Q: What does DFT (r2SCAN) give for Pb3(AsO4)2 (P21/c)?
A: The mean phonon frequency (Pb) is 71 cm-1, the mean phonon frequency (As) is 319 cm-1 and the mean phonon frequency (O) is 407 cm-1.

Task: estimate the r²SCAN+rVV10 result for Bi2OSe2 (P4/nmm).
Answer: mean phonon frequency (Bi) 81 cm-1, mean phonon frequency (O) 330 cm-1 and mean phonon frequency (Se) 118 cm-1

Q: What does DFT (r2SCAN) give for BiCu2O4 (I41/a)?
A: The mean phonon frequency is 312 cm-1, the Debye temperature of the mean phonon frequency is 598 K, the widest phonon gap is 0 cm-1, the zero point energy is 58.0 meV/atom and the isochoric specific heat at 298 K is 0.352 J/(g K).

Q: What does DFT (r2SCAN) give for K3ScSi2O7 (P63/mmc)?
A: The mean phonon frequency (K) is 146 cm-1, the mean phonon frequency (Sc) is 284 cm-1, the mean phonon frequency (Si) is 596 cm-1 and the mean phonon frequency (O) is 456 cm-1.

Q: What does DFT (r2SCAN) give for RbLi6(BO3)2F (Pnma)?
A: The mean phonon frequency (Rb) is 71 cm-1, the mean phonon frequency (Li) is 444 cm-1, the mean phonon frequency (B) is 902 cm-1, the mean phonon frequency (O) is 471 cm-1 and the mean phonon frequency (F) is 216 cm-1.

Q: What does DFT (r2SCAN) give for ZnAl2Se2S2 (C2)?
A: The mean phonon frequency (Zn) is 143 cm-1, the mean phonon frequency (Al) is 324 cm-1, the mean phonon frequency (Se) is 155 cm-1 and the mean phonon frequency (S) is 259 cm-1.

Q: What does DFT (r2SCAN) give for Ni5Al3 (Cmmm)?
A: The mean phonon frequency (Ni) is 198 cm-1 and the mean phonon frequency (Al) is 311 cm-1.

Task: estimate the r²SCAN+rVV10 result for CaCl2-type calcium bromide.
Answer: mean phonon frequency (Ca) 174 cm-1 and mean phonon frequency (Br) 91 cm-1